First-principles data

Calculations on an Au substitutional on Ag (Au<sub>Ag</sub>) (10-fold site) in Sn<sub>4</sub>Ag<sub>3</sub> (P-1) (1 out of 15) with r2SCAN yield a unit-cell parameter a of 4.438 Å, a b of 5.857 Å, a c lattice constant of 6.980 Å, a mean distance between the dopant and its 10 nearest neighbours of 2.959 Å and a per-atom volume change ΔV/V<sub>0</sub> of -0.044 %. With r2SCAN, we obtain for the (110) facet of Pd<sub>2</sub>Zr<sub>3</sub>Hf (P4mm) (7.0 Å thick film) a mean nearest-neighbour distance of 2.774 Å, a film thickness t from the outermost nuclear positions of 4.769 Å and a shortest nearest-neighbor distance of 2.659 Å. With rVV10, we obtain for a freestanding sheet of Mo<sub>2</sub>S<sub>3</sub>Te (C2/m) (1-layer-thick film) (remark: doubtful) a valence band maximum below the vacuum level of 5.10 eV. With HSE06, we obtain for a neutral In self-interstitial (In<sub>i</sub>) in In<sub>5</sub>PtZr (P4/mmm) (28-site supercell) an average DOS within approximately ±0.4 eV of the Fermi level of 0.395 states/eV per atom.